Computed values

InVP2Br2 (P-6m2), Si substituting for P, 25% Si by LDA => DOS within ~0.4 eV of EF 0.611 states/eV per atom
N5 Zr8 (P-4m2, #115), Sn at the Zr position (site 1 of 4), 6.25% Sn substitution by r²SCAN+rVV10 => DOS within ~0.4 eV of EF 0.462 states/eV per atom
Hf3ZrTi2N6 (Pm), S substituting for N (site 6 of 6), 1 in 12 by PBE => DOS within ~0.4 eV of EF 0.371 states/eV per atom
Ir1 Pt3 Si4 (Pm, #6), Co at the Ir position, 1 of 4 replaced by r2SCAN => DOS within ~0.4 eV of EF 0.222 states/eV per atom
Nb1 S2 Se2 W1 (P3m1, #156), neutral S antisite on the Se site (next to 3 Nb), 24 atoms/cell by GFN1-xTB (tight binding) => DOS within ~0.4 eV of EF 0.503 states/eV per atom
HfZr2NbN4 (P-6m2), O substituting for N (next to 3 Nb and 3 Zr), 1 in 16 by PBEsol => DOS within ~0.4 eV of EF 0.337 states/eV per atom
Al4 Ir1 Pt2 (Cm, #8) by LDA => DOS within ~0.4 eV of EF 0.420 states/eV per atom
Ir1 Ni1 Pt2 Si4 (Pm, #6) by PW91 => DOS within ~0.4 eV of EF 0.269 states/eV per atom
B2 Fe1 Ti1 (Pmn21, #31), neutral Fe antisite on the Ti site, 32 atoms/cell by PBE (remark: not the ground state) => DOS within ~0.4 eV of EF 0.570 states/eV per atom, spin polarization around the Fermi energy -7.18 %, total magnetization of the cell 13.02 μB, maximum local spin moment 1.839 μB
As2 Mo1 (C2/m, #12) by PBE => DOS within ~0.4 eV of EF 0.387 states/eV per atom
Hf5 N6 Zr1 (C2/m, #12), Se at the N position (next to 5 Hf and 1 Zr), 8.33% Se substitution by PBEsol => DOS within ~0.4 eV of EF 0.303 states/eV per atom
TaWS4 (P-6m2), Sb substituting for S (next to 3 W), 6.25% Sb by optB88-vdW => DOS within ~0.4 eV of EF 0.523 states/eV per atom
Ga2 Sr1 (P6/mmm, #191), La at the Sr position, 1 of 8 replaced by vdW-DF-C09 => DOS within ~0.4 eV of EF 0.436 states/eV per atom
Ge1 Si1 V6 (Pm-3, #200) by PBE (remark: doubtful) => DOS within ~0.4 eV of EF 1.142 states/eV per atom
Co1 Cu4 Ni1 (R-3m, #166) by PBEsol => DOS within ~0.4 eV of EF 1.089 states/eV per atom, spin polarization around the Fermi energy -48.08 %, maximum local spin moment 1.503 μB
NbO (Pm-3m), neutral H interstitial, 24-atom cell by r2SCAN => DOS within ~0.4 eV of EF 0.338 states/eV per atom
Cd3SSe2 (P-3m1) by PBE (remark: doubtful) => DOS within ~0.4 eV of EF 0.139 states/eV per atom
Ga2 Y1 (P6/mmm, #191), neutral Ga monovacancy, 24 atoms/cell by r2SCAN => DOS within ~0.4 eV of EF 0.499 states/eV per atom
Pt1 Se1 Te1 (P3m1, #156), Br at the Se position, 1 of 9 replaced by PBE => DOS within ~0.4 eV of EF 0.347 states/eV per atom
C3 Ta4 (R3m, #160), P at the C position (site 1 of 3), 1 of 12 replaced by PBE => DOS within ~0.4 eV of EF 0.327 states/eV per atom
Cu2 Mo1 S6 Sn1 (R3, #146), neutral Mo antisite on the Cu site (6-fold site), 30 atoms/cell by PBE => DOS within ~0.4 eV of EF 0.453 states/eV per atom
Heusler FeCo2In, Ni at the Co position, 1 of 16 replaced by PBEsol (remark: doubtful: the average over energy may be far from the value at the Fermi level itself, and can even change the other way) => DOS within ~0.4 eV of EF 0.621 states/eV per atom, spin polarization around the Fermi energy -34.11 %
N1 Re2 (P63/mmc, #194), neutral interstitial N, 24 atoms/cell by PBEsol => DOS within ~0.4 eV of EF 0.395 states/eV per atom
Cu1 Pd3 (I4/mmm, #139) by PBEsol (remark: doubtful) => DOS within ~0.4 eV of EF 1.054 states/eV per atom
Zn3Ag5 (Amm2) by vdW-DF-C09 => DOS within ~0.4 eV of EF 0.265 states/eV per atom
WMoCuAl5 (P4/mmm) by PBE => DOS within ~0.4 eV of EF 0.172 states/eV per atom
ThCu2Si2 (I4/mmm), neutral Cu vacancy, 25-atom cell by r²SCAN+D3(BJ) => DOS within ~0.4 eV of EF 0.269 states/eV per atom
Cu2 Ir1 O6 Os1 (R-3, #148) by PBE+U => DOS within ~0.4 eV of EF 0.613 states/eV per atom
N3 Nb1 Ta2 (Pmc21, #26), neutral B interstitial, 24 atoms/cell by rSCAN => DOS within ~0.4 eV of EF 0.221 states/eV per atom
C1 Si3 (P-4m2, #115), neutral Si monovacancy (next to 2 C), 32 atoms/cell by PBEsol => DOS within ~0.4 eV of EF 0.204 states/eV per atom
B4 Hf1 Mg1 (Pmmm, #47) by PBEsol => DOS within ~0.4 eV of EF 0.217 states/eV per atom
hcp Ir (P63/mmc) by MS2 => DOS within ~0.4 eV of EF 1.134 states/eV per atom